[a search for surface states (r²SCAN+rVV10)] Pb2S5 [P1] (remark: a learned potential puts a cut that couldn't be used 0.06 J/m² lower; a narrow gap among heavy atoms, without spin-orbit coupling): calculated portion of the bandgap spanned by surface states = 0.77 eV
[a search for surface states (r²SCAN)] Ti4As2O11 [C2/c], face: (0 0 1) (remark: may differ on a face or cut of like energy): calculated portion of the bandgap spanned by surface states = 0.00 eV, calculated intrusion of filled surface bands into the bulk gap = 0.00 eV, calculated extension of empty surface states into the gap from the conduction band edge = 0.00 eV
[a search for surface states (r²SCAN)] SnCaSr [Pnma], face: (0 1 0): calculated portion of the bandgap spanned by surface states = 0.08 eV, calculated intrusion of filled surface bands into the bulk gap = 0.08 eV, calculated extension of empty surface states into the gap from the conduction band edge = 0.00 eV
[a search for surface states (r²SCAN+rVV10)] CdAg4Ge2S7 [Cc] (remark: may differ on a face or cut of like energy; a learned potential puts a cut that couldn't be used 0.13 J/m² lower): calculated portion of the bandgap spanned by surface states = 1.17 eV